First-principles data

At the r2SCAN level, tetragonal CaCoNiSi2 [I-4, No. 82] shows a theoretical Eg of 0.00 eV. At the HSE12 level, GaAl3N2P2 [P3m1] (+1.5% biaxial strain in the (11-20) plane, other dimensions held) shows a theoretical Eg of 0.21 eV. When MgSe (zinc blende, F-43m) at ambient pressure is measured, the band gap is 4.05 eV (300 K). According to PBEsol, rock-salt MgSe [Fm-3m] (at 2 GPa) has a theoretical Eg of 1.81 eV. At the PBEsol level, rhombohedral FeCo3Au3 [R3m, No. 160] shows a theoretical Eg of 0.00 eV.